Computed values

[GGA-PBEsol] Ti₂Ge in No. 189: ρ_calc = 5.87 g/cm³, formation energy ΔEcp relative to the most competing phases = 5 meV/atom, Fermi-level density of states = 0.56 per eV per atom
[r²SCAN+rVV10] beta-Ca₃Al₂N₄: ρ_calc = 3.24 g/cm³, formation energy ΔEcp relative to the most competing phases = -14 meV/atom, cohesive energy per atom = 5.10 eV/atom [lab value: Ca3Al2N4 (monoclinic, second polymorph): density = 3.166 g/cm³ (single crystal, calculated from X-ray cell)]
[r2SCAN meta-GGA] BaFe₂Al₉ in No. 191: ρ_calc = 3.77 g/cm³, formation energy ΔEcp relative to the most competing phases = -10 meV/atom, cohesive energy per atom = 3.91 eV/atom, Fermi-level density of states = 0.46 per eV per atom [lab value: density = 3.64 g/cm³ (single crystal, measured density)]
[r²SCAN+U+rVV10] FeTa₂S₆ in No. 1: ρ_calc = 5.60 g/cm³
[r2SCAN meta-GGA] DyCuSi in No. 194: ρ_calc = 7.64 g/cm³, formation energy ΔEcp relative to the most competing phases = -67 meV/atom, Fermi-level density of states = 0.37 per eV per atom
[r2SCAN meta-GGA] Pt₃B₂ in No. 167: ρ_calc = 16.41 g/cm³, formation energy ΔEcp relative to the most competing phases = 10 meV/atom, cohesive energy per atom = 6.13 eV/atom, Fermi-level density of states = 0.13 per eV per atom
[r2SCAN meta-GGA] BaSi₄O₉ in No. 188: ρ_calc = 3.80 g/cm³, formation energy ΔEcp relative to the most competing phases = 9 meV/atom, cohesive energy per atom = 6.41 eV/atom
[r²SCAN+rVV10] La₂SnS₅ in No. 55: ρ_calc = 5.14 g/cm³, formation energy ΔEcp relative to the most competing phases = -30 meV/atom, cohesive energy per atom = 5.24 eV/atom
[HSE06 hybrid DFT] BaTm₂ZnO₅ in No. 62: ρ_calc = 8.61 g/cm³, formation energy ΔEcp relative to the most competing phases = 21 meV/atom
[r²SCAN+rVV10] Zr5TaSi4 in P4/m: ρ_calc = 6.89 g/cm³, formation energy ΔEcp relative to the most competing phases = 7 meV/atom, cohesive energy per atom = 6.67 eV/atom, Fermi-level density of states = 0.57 per eV per atom
[GGA-PBEsol] Ti₆Ni₁₆Si₇ in No. 225: ρ_calc = 6.99 g/cm³, formation energy ΔEcp relative to the most competing phases = -57 meV/atom, Fermi-level density of states = 0.60 per eV per atom
[r2SCAN meta-GGA] AgZn₂InTe₄ in No. 121: ρ_calc = 5.74 g/cm³, formation energy ΔEcp relative to the most competing phases = 11 meV/atom, cohesive energy per atom = 2.62 eV/atom